First-principles data

## clean Ru(0001) surface, one impact of a neutral 25 eV H atom, target at 0 K, bombarded at normal incidence, line of incidence 0.77 Å from Ru in the surface plane and 1.30 Å from Ru 2.0 Å beneath it, depth zero at the highest host atom, negative on the vacuum side
r2SCAN molecular dynamics results
remark: one trajectory, not a mean; leaves out the loss to the electrons, which may be larger
E_kin,proj(t = 13.5 fs): 25.08 eV